Calculated properties

CdF2 (P3m1) was studied in DD-r²SCANH, where its calculated E_gap equals 7.3 eV. In experiments on CdF2 (Fm-3m), the band gap is 8.0 eV (approximate value).

Within r²SCAN+rVV10, SnTaS3Se (P3m1) is found to have a formation energy from the elements of -0.8 eV atom⁻¹.

Pb3SrO4 (Pm-3m) was studied in DFT-LDA, where its atomic volume equals 17 Å³ per atom.

LiPtTlZr (F-43m) was studied in HSE, where its calculated E_gap equals 1.3 eV.

Hf6N2O (P-31m) (in the unit cell of Ti6N2O) was studied in HSE, where its density of electronic states g(E) within roughly 0.2 eV on either side of the Fermi level equals 0.449 states/eV per atom.

Ag2HgS4Si (Pmn2_1) was studied in r²SCAN+D3(BJ) (remark: doubtful: it includes the strain energy of another functional's geometry), where its formation energy from the elements equals -0.5 eV atom⁻¹.

Within SevenNet-l3i5 (machine-learned potential), LaPt2Sb2Sr (P-3m1) (remark: without LO-TO splitting) is found to have a highest phonon wavenumber at q = 0 (without LO–TO splitting) of 161 cm^-1.

Within GGA-PBEsol, Al5Ge3 (P1) (in the unit cell of Si5Ge3) is found to have a density of electronic states g(E) within roughly 0.2 eV on either side of the Fermi level of 0.480 states/eV per atom.

La3O2Pb (Fmmm) was studied in SevenNet-0 (machine-learned potential), where its atomic volume equals 23 Å³ per atom.

Within HSE, AgInSc2 (Pmmm) is found to have a density of electronic states g(E) within roughly 0.2 eV on either side of the Fermi level of 0.486 states/eV per atom, a ⟨vF⟩ of 4.872 10⁵ m/s, a GH of 46.17 GPa, a Young's modulus E in the Hill approximation of 116.1 GPa, a Poisson's ratio (Voigt–Reuss–Hill average) of 0.257 and an isotropic aggregate VP of 4.822 km/s.

Within r²SCAN+rVV10, gamma′-Ni3Al (Pm-3m) (+2.4% biaxial strain in the (110) plane) is found to have a net magnetization of 0.2 μB/atom. As measured, unstrained Ni3Al (L12, Pm-3m) has a saturation moment per atom of 0.0575 μB.

Within N12, C5Zr6 (C2/m) (in the unit cell of Ti6C5) is found to have a calculated E_gap of 0.0 eV.